GGA-PBEsol gives delta-AuSn a resistivity times mean free path, ρλ (in the basal plane) of 10.43 10⁻¹⁶ Ω m² and a resistivity times mean free path, ρλ (along c) of 11.99 10⁻¹⁶ Ω m².
GGA-PBEsol gives ScIrSi3 (space group I4mm) a resistivity times mean free path, ρλ (in the basal plane) of 19.11 10⁻¹⁶ Ω m², a resistivity times mean free path, ρλ (along c) of 19.84 10⁻¹⁶ Ω m², a Poisson's ratio (Hill average) of 0.364, a longitudinal speed of sound in a polycrystal of 5.412 km/s, a transverse speed of sound in a polycrystal of 2.505 km/s and an elastic Debye temperature of 332.9 K.
GGA-PBEsol gives YAg2 (space group I4/mmm) a resistivity times mean free path, ρλ (in the basal plane) of 14.99 10⁻¹⁶ Ω m² and a resistivity times mean free path, ρλ (along c) of 17.74 10⁻¹⁶ Ω m².
GGA-PBEsol gives TaNbC2 (space group R-3m) a resistivity times mean free path, ρλ (in the basal plane) of 7.402 10⁻¹⁶ Ω m² and a resistivity times mean free path, ρλ (along c) of 8.552 10⁻¹⁶ Ω m².
DFT-LDA predicts that zirconium ditelluride (space group P-3m1) (external pressure of 6 GPa) has a resistivity times mean free path, ρλ (in the basal plane) of 15.91 10⁻¹⁶ Ω m² and a resistivity times mean free path, ρλ (along c) of 48.38 10⁻¹⁶ Ω m².
GGA-PBEsol gives RhPtAl2 (space group P4/mmm) a resistivity times mean free path, ρλ (in the basal plane) of 7.442 10⁻¹⁶ Ω m² and a resistivity times mean free path, ρλ (along c) of 23.76 10⁻¹⁶ Ω m².
GGA-PBE gives TaRuCoIn (space group P4mm) a resistivity times mean free path, ρλ (in the basal plane) of 15.47 10⁻¹⁶ Ω m².
PBE+D4 gives indium (space group I4/mmm) (external pressure of 4 GPa) (remark: doubtful: it relaxed to a cell whose proportions differ from the given one's by over 8%) a resistivity times mean free path, ρλ (in the basal plane) of 6.876 10⁻¹⁶ Ω m² and a resistivity times mean free path, ρλ (along c) of 6.280 10⁻¹⁶ Ω m².